{"compound": "Zr5W2Ge2C6", "space_group": "P63/mmc", "system": "(0001) slab", "method": "r²SCAN", "surface formation energy [J m⁻²]": 1.25}
{"compound": "Cu2CdSi3Se8", "space_group": "C2", "method": "r²SCAN", "shear modulus of elasticity [GPa]": 21, "Young's modulus of elasticity [GPa]": 52}
{"compound": "Zr5AgGa3", "space_group": "P63/mcm", "method": "r²SCAN", "average volume per atom [Å3/atom]": 19.6}
{"compound": "Tl3Si26", "space_group": "P-3m1", "method": "GGA-PBEsol", "ρ [g/cm3]": 3.63, "energy above the convex hull of competing phases [meV/atom]": 39, "D(E_F) [per eV per atom]": 0.06}